First-principles data

HSEsol gives Ga1 Ge2 S5 Sb1 in P3m1, No. 156 a theoretical minimum direct band gap of 0.818 eV.